Simulation summary

RPBE run on Ni3Sn4 in C2/m, #12, Ni3Sn4 prototype, axes b < c < a, β = 105°, pulled along [100] with the remaining stresses relaxed to zero finished: tensile Cauchy stress σ at a strain of 12.1% = 9.26 GPa, tensile Cauchy stress σ at a strain of 12.5% = 9.19 GPa, tensile Cauchy stress σ at a strain of 13.1% = 8.91 GPa, tensile Cauchy stress σ at a strain of 13.8% = 6.73 GPa, tensile Cauchy stress σ at a strain of 15% = 6.71 GPa
G0W0@ωB97X-D3(BJ)//ωB97X-D3(BJ) run on gaseous MoCp2(NH2), name: amidobis(cyclopentadienyl)molybdenum (remark: not checked against measurements) finished: BE of occupied level 13 (levels counted from the highest, degeneracies grouped) = 13.7 eV, BE of occupied level 14 (levels counted from the highest, degeneracies grouped) = 13.8 eV, BE of occupied level 15 (levels counted from the highest, degeneracies grouped) = 14.0 eV, BE of occupied level 16 (levels counted from the highest, degeneracies grouped) = 14.9 eV, BE of occupied level 17 (levels counted from the highest, degeneracies grouped) = 17.5 eV, BE of occupied level 18 (levels counted from the highest, degeneracies grouped) = 17.9 eV
PBEsol + Kubo-Greenwood run on Al3Sc in Pm-3m, randomly placed Mo atoms on Sc sites, 2.9 per 100 lattice sites, or 12% of the Sc sites, atoms at rest, averaged over directions finished: residual resistivity ρ0 = 38.4 μΩ-cm, residual resistivity per unit defect concentration = 13 μΩ cm per % of sites
r²SCAN on HSE06 geometries run on hexagonal BN, Be substitutional on B next to a Be substitutional on B (Be_B–Be_B), at the measured lattice, charge -1, spin 1/2, about C2 symmetry, nucleus: B with 3 N at 1.41 to 1.47 Å, 3.86 Å from the atom with the most spin, mean of 2 alike finished: nuclear quadrupole coupling constant of ¹¹B = 3.71 MHz, spin-up minus spin-down electron count in the atom's Voronoi cell = 0.004 electrons
rev-vdW-DF2 with HSE06 band edges run on trigonal LiNbO3, Au substitutional on Li (Au_Li), μi = μi(pure element) for every species (remark: not checked against measurements) finished: E_form (EF at midgap) = 5.69 eV, lowest-formation-energy charge state at midgap = 0.00 e
PBE0-D3(BJ) on r²SCAN+rVV10 geometries run on La2Si2O7 with an amorphous structure, reaction Si-O + CH3OH → Si-OCH3 + H-O of one molecule with one Si-O bond, at one 1.63 Å bond picked for a low transition state and for a low product, with the attacked Si bonded to 4 O, and the leaving O to 1 Si and 2 La at angles of 100° and 130° to the bond (remark: the same calculation in r2SCAN+rVV10 missed its lab check on reaction energies; a learned potential made the glass; other bonds change too; the search is unsure in glasses with a metal; includes a lasting rearrangement of the glass) finished: energy of reaction from the separated gas molecule and glass, negative when energetically favored = -0.75 eV
r²SCAN+rVV10 run on α-cristobalite SiO2(101) with a single-silanol density of 4.9 nm⁻², reaction In-O-H* + Zr(NMe2)4 → In-O-Zr(NMe2)3* + HNMe2 (next cycle's ligand exchange; following O-H* + InMe3 → O-InMe2* + CH4 and then O-InMe2* + H2O → O-InMe(OH)* + CH4 and then O-InMe(OH)* + H2O → O-In(OH)2* + CH4; the grafted In is bonded to one O and one OH of the surface), periodic cell with a 1.63 nm² cross section (remark: not checked against measurements; the starting surface has a lower form) finished: reactant adsorption energy (negative if bound) = -2.35 eV, E(separated products) − E(separated reactants) = -1.51 eV, final-state energy with the by-product desorbed, referenced to the isolated reactants (best site found) = -1.79 eV, energy change on going from infinitely separated reactants to surface-bound products, before any desorb = -2.98 eV, energy change on desorption of the product molecule (adsorbed → gas) = 1.46 eV
r2SCAN meta-GGA run on monoclinic Ga2O3, Fe substitutional on Ga next to a Zn substitutional on Ga (Fe_Ga–Zn_Ga), ground-state structure at each charge state q (remark: the supercell may bias an open shell's anisotropy; not checked against measurements) finished: ∂E^f/∂ε_biax, (001) plane, tensile ε > 0, q = -1, EF = VBM = -79 meV/%, strain derivative of the defect formation energy under uniaxial tension along [100], charge state -1, Fermi level at the VBM = -23 meV/%
RPBE on rescaled rev-vdW-DF2 geometries run on hydrogen interstitial in the subsurface region of Cu(100), 10.2 H/nm² adlayer (6 per cell), weakest-bound atom placed in its most stable position at most 2.15 Å beneath the surface, all others adsorbed (remark: the same calculation in rev-vdW-DF2 missed its lab check on pure metals; a host atom moved far off its site; metastable, as a structure with another adatom moved lies lower; reference state: metastable, as a structure with another adatom moved lies lower) finished: energy with respect to surface-adsorbed H = 0.17 eV
DD-PBE0 on r²SCAN geometries run on single Rh interstitial in densified amorphous SiO2, q = +1 e, Fermi level in mid-gap, arithmetic mean over the global-minimum sites of the cells (remark: not checked against measurements; the glass is a bond-switching model) finished: dissolution energy with respect to a free Rh atom = -2.09 eV
r²SCAN+rVV10 run on single Hf adatom at a close-packed step of Ag(100) (remark: the adatom is metastable, as it's lower once it enters or rearranges the surface) finished: energy at the lower step edge relative to the terrace = -0.634 eV
LDA on r²SCAN+rVV10 geometries run on isolated slab with 6 metal-atom layers built from bulk P21/c Hf0.5Zr0.5O2 in the (001) orientation, Hf/Zr alternating planes, 2×1 cell, bare surfaces, 2 Y_Hf and 1 V_O per 53 Å² cell, dopants in the surface cation layer of the face whose vacuum level was lower before doping (remark: the same calculation in r2SCAN+rVV10 missed its lab check) finished: dopant segregation energy E_seg referenced to the film's middle layers (negative when segregation is favoured) = -0.914 eV per Y
HSE06 hybrid DFT run on interstitial H in amorphous In-Hf oxide (In:Hf = 5:1), 155-atom sample no. 6 (remark: a learned potential made the glass; not checked against measurements; the RPA puts such levels lower in energy) finished: conduction band minimum minus the (+1/-1) transition level from the lowest formation energy over sites in each charge state (only the hydride included for -1) = -1.14 eV, trap depth below EC of the (+1/-1) level, with the energetically preferred site taken for each charge = -0.77 eV
RPBE run on MoSi2 (C11b), (103)[010] symmetric tilt GB, B on Si site, one solute per 0.99 nm² of boundary area (remark: not checked against measurements) finished: solute binding energy at the most stable site relative to a substitutional site in bulk MoSi2, negative if bound = -0.33 eV
optB86b-vdW on r²SCAN geometries run on Ru2Al3 in I4/mmm, #139, neutral Ru monovacancy (V_Ru), element-rich limits at μi = μi(pure element) or where a vacancy formation energy reaches zero, other compounds neglected (remark: not checked against measurements) finished: formation energy in the Ru-rich limit = 2.38 eV, formation energy in the Al-rich limit = 0.71 eV
optB86b-vdW on r²SCAN geometries run on HfC in Fm-3m, #225, W at an interstitial site (W_i) (remark: not checked against measurements) finished: dissolution energy of W, referenced to bulk W = 10.12 eV
one-shot HSE06 on r²SCAN+rVV10 orbitals and geometries run on free-standing TiO2 in the rutile structure (P42/mnm, (110) slab, thickness = 6 cation layers), 2×1 lateral cell (38 Å²), no adsorbates, 1 substitutional Hf at Ti sites, dopants in the subsurface cation layer (remark: not checked against measurements; the k-mesh can miss a band edge) finished: ionization energy of the surface near the dopants = 8.58 eV, far-side ionization potential (IP) = 8.30 eV
r2SCAN meta-GGA run on CoSi2 in Fm-3m, cleavage through a sheet of Al on Si sites in the (111) plane, fluorite-type structure, 2.05 Al per nm² or 1 per 4 primitive cells of the plane, neutral cell, cut between atomic planes 1.53 Å apart, with Si outermost on both sides, with Al on the relaxed surface after cleaving finished: Bader charge on Al = 1.59 e, shortest aluminum-cobalt distance = 2.351 Å, z(Al) − z(topmost host atom) = 0.15 Å
harmonic transition-state theory on optB88-vdW//rev-vdW-DF2 run on reaction [CH3][N]1[SiH2]2[N]([CH3])[C]12[CH3]* → [CH3][N]1[SiH]2[N]([CH3])[C]12[CH3]* + H* on Ni/Si-terminated NiSi(010) (axes b < a < c) (remark: the same calculation in rev-vdW-DF2 missed its lab check on barriers; a bond is so stretched that an adsorbate may be little more than its pieces) finished: log10(k1/s⁻¹), forward step, T = 200 °C = 11.7, log10(k1/s⁻¹), forward step, T = 300 °C = 12.0, log10(k1/s⁻¹), forward step, T = 400 °C = 12.2
ωB97M-V/SMD//B3LYP-D4 with no outer waters and a literature proton hydration energy run on aqueous [TiF3(OH)2]⁻/[TiF3(OH)2]²⁻ couple (remark: this method missed its lab check; the method's mean absolute error on like measurements is 0.49 V) finished: E°_red (vs. SHE) = -1.22 V
PBEsol ΔSCF on r²SCAN geometries run on bixbyite In2O3, Ti substitutional on In next to an In monovacancy (Ti_In–V_In), charge -2, on the In site with 6 O at 2.18 Å and the In site with 6 O at 2.13 to 2.23 Å, atom: O with 3 In at 2.04 to 2.13 Å, 2.5 Å from the defect (remark: such values missed their lab check) finished: O 1s binding energy shift with respect to the pristine bulk = -1.44 eV
LAK ΔSCF on r²SCAN geometries run on a-In–Ga–Zn–O with cation ratio In:Ga:Zn = 2:1:1, O atom (neighbours Ga at 1.87 Å (which has 4 O), Ga at 1.88 Å (4 O), Zn at 2.06 Å (4 O), In at 2.35 Å (6 O); 3.94 Å from the defect) at an O vacancy holding one H (charge +1; as H on metal; the missing O was bonded to 1 In and 2 Ga; nearest metals Ga at 1.7 Å, Ga at 2.2 Å, In at 2.3 Å, In at 3.0 Å and Zn at 3.4 Å) (remark: not checked against measurements; a learned potential made the glass; without the cell's charged background, about 0.2 eV higher per unit of positive charge) finished: EB(O 1s) − ⟨EB(O 1s, defect-free film)⟩ = 0.54 eV
rev-vdW-DF2 run on reaction cyclo[CH2CH2CH2CHCHCH]* → chd* + H* on Si/Ti-terminated Ti5Si3(0001), chd: 1,3-cyclohexadiene (remark: this method missed its lab check; the program warned about an electronic state) finished: barrier height from the adsorbed reactant to the transition state = 0.57 eV
r²SCAN+rVV10 run on β-Si3N4(0001) functionalized with OH at 6.0/nm² and NH at 6.0/nm², band of the bend of OH bonded to Si (mixed with the Si-O stretch of OH bonded to Si; the lower in wavenumber of 2 such; one mode per cell) at the reacting site after the step O-H* + HfCl4 → O-HfCl3* + HCl, lateral cell size 1.5 nm² (remark: such values missed their lab check in r2SCAN+rVV10; the product may have lower forms) finished: harmonic wavenumber = 843 cm^-1
PBEsol + defect scattering theory run on Al3Y in P63/mmc, #194, O at an interstitial site next to an Al monovacancy (O_i–V_Al), in a hole beside the vacant site (remark: not checked against measurements) finished: isotropic average of the dilute-limit defect resistivity per at.% = 63.4 μΩ cm per at.%
DFT-LDA run on polar Pca2₁ HfO2 with cation-site fractions of 6.25% Y and 6.25% P, σ = 0, Hf28Y2P2O64 SQS (one configuration), monodomain, direction 1 = longest axis, direction 3 = +P defined from the fluorite structure (remark: not checked against measurements) finished: stiffness coefficient C44 = 61 GPa, stiffness coefficient C55 = 42 GPa, stiffness coefficient C66 = 85 GPa
ωB97X-D3(BJ) run on intermediate of the gas-phase ligand exchange Ru(CH3)Cp(CO)2 + Al(CH3)3 → Ru(CH3)2(CO)2 + Al(CH3)2Cp, singlet, with both the reactant and the product bonds finished: aluminum–carbon distance for the bond that the reaction forms = 2.05 Å, Mayer bond index of the Al-C bond that the reaction creates = 0.98
r²SCAN molecular dynamics run on GaN(0001) with 0.75 ML F (three per four top-layer Ga atoms), recoil ejection of Ga from the surface, θ = 0° kick along the outward normal to Ga, 15.05 eV, anchored by 3 Ga-N and 2 Ga-F bonds, 1.78 Å below the highest atom, 1.05 nm² cell, 0 K, single trajectory finished: kinetic energy of Ga along the surface normal at t = 71.83 fs = 6.16 eV, kinetic energy of Ga along the surface normal at t = 82.99 fs = 5.32 eV, kinetic energy of Ga along the surface normal at t = 97.5 fs = 4.38 eV, kinetic energy of Ga along the surface normal at t = 113.29 fs = 3.79 eV, kinetic energy of Ga along the surface normal at t = 126.86 fs = 3.58 eV
LAK on r²SCAN geometries run on a-In-Zn-O (cation ratio In:Zn = 5:1), H atom (neighbours In at 1.73 Å (which has 6 O), In at 2.19 Å (5 O); nearest O at 2.33 and 2.50 Å) at an O vacancy with one H 2.8 Å away (charge -1; as H on metal; the missing O was bonded to 3 In; the metals nearest to the vacant site are In at 1.5 Å, In at 1.9 Å, In at 2.3 Å, In at 2.8 Å and In at 3.4 Å) (remark: such values missed their lab check, which had only other elements; a learned potential made the glass; metals trap two of the electrons, and in HSE06 such forms are almost never as stable as charge +1) finished: ²H quadrupolar coupling constant (C_Q) = 0.075 MHz, electric field gradient asymmetry parameter = 0.05
LC-ωPBE-D3(BJ)/SMD//B3LYP-D4 run on bond-breaking attack by aqueous F⁻ on the Si–O bond of the Ga-silicate model cluster SiF3–OGa(OH)2(H2O), microsolvated by 3 extra waters, 1 mol/L etchant, associative route (remark: this method missed its lab check; the metal has fewer neighbors than in many solids, so may react far more easily than its film; the metal may hold too few waters; forms with a further bridge, which can be much lower, were left out) finished: overall free-energy barrier ΔG‡ (25 °C, largest climb from the reactants or any earlier minimum) = 32.4 kJ/mol, log10(k_Eyring/s⁻¹) per bond at 25 °C with 1 mol/L etchant = 7.1
r²SCAN on HSE06 geometries run on m-ZrO2, Cl substitutional on O next to a Ga substitutional on Zr (Cl_O–Ga_Zr), charge -1, spin 1/2, on the O site with 3 Zr at a mean 2.09 Å, about C1 symmetry, nucleus: Zr with 7 O at 2.07 to 2.27 Å, 3.18 Å from the atom with the most spin (remark: this charge is never the stable one) finished: spin-up minus spin-down electron count in the atom's Voronoi cell = 0.168 electrons
HSE06 hybrid DFT run on interstitial oxygen in amorphous InGaZnO4, at a site where it rests at charge 0 as a peroxide ion, with O bonded to Ga at 1.87 Å, Zn at 2.24 Å, and O bonded to Zn at 2.02 Å, Zn at 2.17 Å, In at 2.31 Å, Fermi level at the conduction band minimum, against ½O2 (remark: a learned potential made the glass; not checked against measurements, and a related check on crystals missed; one site in one model) finished: charged-state formation energy (q = -2) = -0.94 eV